Simulation summary

InAl2AsSb2(11-20) surface (space group P3m1, No. 156), thickness t = 8.7 Å | hybrid DFT (HSE06) | E_vac − E_VBM 5.28 eV
Ga5As2Sb3 (space group Imm2), (100) surface, 8.4 Å film | HSEsol | E_vac − E_VBM 5.11 eV
tetragonal yttrium oxyfluoride(100) surface, thickness t = 3.8 Å | HSE06@PBE | E_vac − E_VBM 6.90 eV
indium aluminum nitride InAlN2, (11-20) surface slab, around 8 Å in thickness, indices relative to the ordered structure's axes, outermost In exchanged for Ga | DFT (PBE) | E_vac − E_VBM 5.49 eV
InGaSbAs(11-20) surface (space group R3m, No. 160), thickness t = 8.8 Å | PBE+D3(BJ) | E_vac − E_VBM 4.65 eV
hafnium oxide (space group P-3m1, No. 164), two-dimensional (2D) nanosheet, layer number N = 1 | DFT (r2SCAN) | E_vac − E_VBM 8.29 eV
Sn2SSe3 (space group Pm, No. 6), two-dimensional (2D) nanosheet, layer number N = 1 | HSE06@PBE (remark: doubtful) | E_vac − E_VBM 6.58 eV
lead fluoride(111) surface (space group Fm-3m, No. 225), thickness t = 13.8 Å | DFT-LDA | E_vac − E_VBM 7.00 eV
cadmium telluride, (10-10) surface slab, roughly 12 Å in thickness, outermost Te sites occupied by Se | DFT (PBE) | E_vac − E_VBM 5.45 eV
CdSn3O4 (space group Amm2), sheet, 1 layer | PBE+D3(BJ) (remark: doubtful) | E_vac − E_VBM 5.10 eV
In2SeS(100) surface (space group Pmn2_1, No. 31), thickness t = 4.0 Å | HSE06@PBE | E_vac − E_VBM 5.82 eV
silver perrhenate(001) surface (space group I4_1/a, No. 88), thickness t = 11.6 Å | DFT (PBEsol) | E_vac − E_VBM 7.10 eV
wurtzite InSb (space group P63mc), (11-20) surface, 4.6 Å film | DFT (PBE) | E_vac − E_VBM 4.96 eV [experiment: InSb (F-43m): ionisation energy = 4.8 eV (photoemission threshold)]
bismuth oxytelluride(101) surface (space group I4/mmm, No. 139), thickness t = 11.5 Å | PBE+D4 | E_vac − E_VBM 4.02 eV
Sn5S7Se3 (space group Cm, No. 8), two-dimensional (2D) nanosheet, layer number N = 1 | PBE+D3(BJ) (remark: doubtful) | E_vac − E_VBM 6.18 eV
Bi4TeS5, two-dimensional (2D) nanosheet | DFT (r2SCAN) | E_vac − E_VBM 6.55 eV
BiScSe2Te (space group R3m, No. 160), two-dimensional (2D) nanosheet, layer number N = 1 | DFT (r2SCAN) (remark: doubtful) | E_vac − E_VBM 6.01 eV
strontium bromide(100) surface (space group Pnma, No. 62), thickness t = 5.8 Å | DFT (PBEsol) | E_vac − E_VBM 7.22 eV
indium gallium aluminum arsenide InGaAlAs3 (space group Imm2, No. 44), (010) slab, thickness t = 8.2 Å | PBE+rVV10L | E_vac − E_VBM 5.02 eV
MoSeTe (space group Cm, No. 8), two-dimensional (2D) nanosheet, 3 ML | hybrid DFT (HSE06) (remark: doubtful) | E_vac − E_VBM 4.59 eV
lithium chloride, (10-10) surface slab, roughly 14 Å in thickness, outermost Cl sites occupied by Br | HSE06@PBE | E_vac − E_VBM 7.68 eV
diamond-cubic germanium(001) surface (space group Fd-3m, No. 227), film thickness: 5.7 Å, termination: H | DFT (PBEsol) | E_vac − E_VBM 5.10 eV
Li2ClI (space group R-3m), (11-20) surface, 4.0 Å film | RPBE | E_vac − E_VBM 6.18 eV
gamma-gallium selenide (space group R3m, No. 160), two-dimensional (2D) nanosheet, 3 ML | PBE+D4 | E_vac − E_VBM 5.31 eV [experiment: GaSe (phase not stated): ionisation energy = 5.4 eV]